rhombohedral Bi$_{2}$Te$_{3}$ [No. 166] was studied in r2SCAN+D4 (remark: the highest polar mode's), where its TO phonon at Γ equals 136 cm⁻¹. Within revPBE+D3, wurtzite BeO [No. 186] (remark: the highest polar mode's) is found to have a TO phonon at Γ of 743 cm⁻¹. In experiments on it, the zone-centre TO phonon is 678 cm⁻¹ (wurtzite, A1, Raman spectroscopy). sphalerite (ZnS) was studied in HSE, where its TO phonon at Γ equals 271 cm⁻¹. Measurements on ZnS (F-43m) find a zone-centre TO phonon of 274 cm⁻¹ (zincblende). Within AM05, zinc-blende InAs [F-43m] is found to have a TO phonon at Γ of 207 cm⁻¹. In experiments on it, the zone-centre TO phonon is 217 cm⁻¹ (bulk). Within r²SCAN, CrCuO$_{2}$ [No. 166] (remark: the highest polar mode's) is found to have a TO phonon at Γ of 688 cm⁻¹. Within GGA-PBEsol, monoclinic Ga$_{2}$S$_{3}$ [No. 9] (remark: the highest polar mode's) is found to have a TO phonon at Γ of 393 cm⁻¹. In experiments on Ga2S3 (γ, F-43m), the zone-centre TO phonon is 9.45 THz (298 K, infrared reflectivity). Within B3LYP, zincblende CdTe [No. 216] is found to have a TO phonon at Γ of 126 cm⁻¹. When CdTe (F-43m) is measured, the zone-centre TO phonon is 140 cm⁻¹ (cubic). Within RPBE, rocksalt BaSe is found to have a TO phonon at Γ of 90.9 cm⁻¹. In the lab, BaSe (Fm-3m) shows a zone-centre TO phonon of 100 cm⁻¹. Within HSE06+D3, scheelite-type MoCaO$_{4}$ (remark: the highest polar mode's) is found to have a TO phonon at Γ of 823 cm⁻¹. Within PBE0, Al$_{2}$ZnO$_{4}$ spinel (remark: the highest polar mode's) is found to have a TO phonon at Γ of 658 cm⁻¹. perovskite KCoF3 [Pm-3m] was studied in HSE06+D3 (remark: the highest polar mode's), where its TO phonon at Γ equals 441 cm⁻¹. rocksalt AgF was studied in rVV10, where its TO phonon at Γ equals 187 cm⁻¹. When it is measured, the zone-centre TO phonon is 176 cm⁻¹ (low temperature). ZnTe [F-43m] was studied in PBE+D3, where its TO phonon at Γ equals 182 cm⁻¹. In experiments on it, the zone-centre TO phonon is 177 cm⁻¹ (sphalerite). rocksalt RbI [No. 225] was studied in r2SCAN+D3, where its TO phonon at Γ equals 80.1 cm⁻¹. Measurements on it find a zone-centre TO phonon of 77 cm⁻¹. Within BLYP, rocksalt LaS is found to have a TO phonon at Γ of 232 cm⁻¹. 2H-WSe$_{2}$ was studied in HSEsol (remark: the highest polar mode's), where its TO phonon at Γ equals 323 cm⁻¹.